[r2SCAN+rVV10] amorphous Si3N4 with 4.3 NH2 and 4.3 NH per nm², reaction [C2F3O2]* + HfCl4 → Cl* + [C2F3O2]HfCl3 at a full inhibitor layer of CF3COOH (bound by CF3COOH + NH2* → C2O2F3* + NH3; 3.4 per nm²), less one molecule per cell,, 1.16 nm² cell (remark: one patch of a glass that a learned potential made; the slab has a lower form): r‡(Hf–O) for the reacting atoms = 2.17 Å, r‡(Cl–Si) for the reacting atoms = 2.34 Å, r‡(Hf–Cl) for the reacting atoms = 2.51 Å, r‡(O–Si) for the reacting atoms = 2.37 Å